Simulation summary

gas-phase ion-pair formation e⁻ + PdH(hfac) → Pd(hfac)⁺ + H⁻ + e⁻, hfac: hexafluoroacetylacetonato by B2GP-PLYP-D3(BJ)//ωB97X-D3(BJ) (remark: not checked against measurements) -> minimum energy thermochemically required for the reaction at 0 K 10.43 eV
gas-phase dissociative electron attachment e⁻ + Y(NH2)(NMe2)2 → Y(NH2)(NMe2) + NMe2⁻ by CCSD(T)//ωB97X-D3(BJ) (remark: not checked against measurements) -> minimum energy thermochemically required for the reaction at 0 K 3.13 eV